Computed values

The (101) surface of Zr4PtAg (space group P4/mmm) (9.5 Å film) was studied in hybrid DFT (HSE06) (remark: doubtful: it includes the strain energy of another functional's geometry), where its surface energy γ equals 1.95 J/m².

Within DFT-PBEsol, WMnRh$_6$ intermetallic (space group P4/mmm) is found to have an average volume per atom of 13.6 Å3/atom.

the (001) FeTeO$_3$F surface (space group P2$_1$/c) (6.2 Å thin film) was studied in DFT (r2SCAN) (remark: not the ground state), where its net magnetic moment μ equals 0.83 Bohr magnetons per atom.

Sc4IrBi2 (space group I4/mcm) was studied in SOGGA, where its density of states N(E) averaged over approximately E$_F$ ± 0.4 eV equals 0.705 states/eV per atom.